First-principles data

Y₂MgSe₃ (I4/mmm) / r2SCAN / electronic DOS at the Fermi energy: 0.28 per eV per atom
ScAu6Zn5 (Cmmm) / r2SCAN / electronic DOS at the Fermi energy: 0.30 per eV per atom
Ta₈Nb₂Au (C2/m) / r2SCAN / electronic DOS at the Fermi energy: 0.81 per eV per atom
PrPd₂As₂ (I4/mmm) / r2SCAN / electronic DOS at the Fermi energy: 0.28 per eV per atom
MgZr₆Rh₅ (Immm) / r2SCAN / electronic DOS at the Fermi energy: 0.65 per eV per atom
TiNiZnIn (F4̄3m) / r2SCAN / electronic DOS at the Fermi energy: 0.49 per eV per atom
Hf3Pd4Al (P4/mmm) / r2SCAN / electronic DOS at the Fermi energy: 0.63 per eV per atom
Ag3Zn2Al (Cmmm) / r2SCAN / electronic DOS at the Fermi energy: 0.20 per eV per atom